Simulation summary

crystal & space group & system & method & remark & result \\
\hline
bare TiN(100) versus amorphous SiO2 with 4.1 OH per nm² & - & initial uptake of Mo(C6H6)2 after the inhibitor butanethiol (100 Pa; a full layer wherever it stays), precursor at 10 Pa & transition-state theory on r²SCAN+rVV10 (no better than guessing on published processes) & this method missed its lab check on sticking probabilities; first steps on ideal surfaces, not a film's selectivity; one patch of a glass that a learned potential made; the limits are for a further step that takes 1 s or no time; the slab has a lower form; this approach missed its lab check on selectivity; uptake on SiO2 may be too low; uptake on TiN(100) may be too low & lower bound on log10 of the TiN(100):SiO$_{2}$ uptake-rate ratio at 150 °C -62.1; lower bound on log10 of the TiN(100):SiO$_{2}$ uptake-rate ratio at 250 °C -50.1; lower bound on log10 of the TiN(100):SiO$_{2}$ uptake-rate ratio at 350 °C -42.0; upper bound on log10(r_TiN(100)/r_SiO$_{2}$) at 150 °C -59.2; upper bound on log10(r_TiN(100)/r_SiO$_{2}$) at 250 °C -45.1; upper bound on log10(r_TiN(100)/r_SiO$_{2}$) at 350 °C -35.6 \\
a-Si$_{3}$N$_{4}$ with 4.3 NH$_{2}$/nm² and 4.3 NH/nm² & - & reaction N-H* + HfCp(NMe2)3 → N-Hf(C5H5)(NMe2)2* + HNMe2 (HfCp(NMe2)3 = (cyclopentadienyl)tris(dimethylamido)hafnium) at a full inhibitor layer of butanoic acid (bound by nPrCOOH + NH2* → C4H7O2* + NH3; 4.3 per nm²), A = 1.16 nm² per cell & ωB97M-V//r²SCAN+rVV10 & not checked against measurements; from a constrained structure, not a true saddle; its edge-sharing tetrahedra may be unusually reactive; one patch of a glass that a learned potential made; the slab has a lower form & transition-state energy relative to the separated reactants 4.33 eV; activation barrier from the adsorbed state 5.34 eV; inhibitor-induced shift in transition-state energy (inhibited minus uninhibited surface, each at its best site) 4.87 eV \\
InGaZnO$_{4}$ quenched into the amorphous state at 3 K ps⁻¹ & - & In atom (with a share of the trapped electrons; neighbours O at 2.11, 2.12, 2.22 and 2.41 Å; nearest metal In at 2.88 Å; 4.34 Å from the defect) at interstitial H (charge -1; as a hydroxyl; nearest metals Ga at 2.5 Å, Zn at 2.5 Å, In at 2.6 Å, In at 2.6 Å and Zn at 3.3 Å) & LAK on r²SCAN geometries & such values missed their lab check, which had only other elements; a learned potential made the glass; it may ionize in a larger cell; metals trap two of the electrons, and in HSE06 such forms are almost never as stable as charge +1 & ¹¹⁵In NMR quadrupolar coupling parameter C_Q -271 MHz; EFG asymmetry parameter η 0.53 \\
SiClN(CH$_{3}$)$_{2}$(a) → N(CH$_{3}$)$_{2}$(a) + SiCl(a) at the Si-terminated CoSi$_{2}$(111) surface & - & - & r²SCAN+rVV10//rev-vdW-DF2 & the same calculation in rev-vdW-DF2 missed its lab check & forward barrier E$_{a}$,fwd, referenced to the adsorbed reactant 0.49 eV \\
O-site Cl in amorphous In-Zn mixed oxide ([In]:[Zn] = 2:1) & - & site average & HSE06 & a learned potential made the glass; not checked against measurements; the sites that gave a value needn't be typical & ΔE for filling V_O with ½Cl$_{2}$ (q = 0 → +1, E$_{F}$ = E$_{CBM}$, negative if favorable) -2.01 eV \\
gas-phase CH$_{3}$OH activation by Pt(CH$_{3}$)$_{2}$ through oxidative addition to yield PtH(CH$_{3}$O)(CH$_{3}$)$_{2}$ & - & - & r²SCAN-D4//ωB97X-D3(BJ) & the same calculation in ωB97M-V missed its lab check on activation energies & Δ‡H at 298 K (singlet PES, referenced to separated reactants) 40.9 kJ mol⁻¹ \\
CaAl$_{4}$ & I4/mmm, No. 139 & off-center substitutional C at the Al site, Al 4e site & RPBE + defect scattering theory & not checked against measurements; a host atom left its site as it relaxed; may depend on the cell's size & direction-averaged residual resistivity per atomic percent in the dilute limit 58.1 μΩ cm per at.% \\
CH$_{2}$CHNCH$_{2}$* on Si-terminated NiSi$_{2}$(111) & - & - & rev-vdW-DF2 & this method missed its lab check & adsorption energy (negative values indicate binding) -1.94 eV; formation energy referenced to gas-phase CH$_{4}$, NH$_{3}$ and H$_{2}$ 3.08 eV \\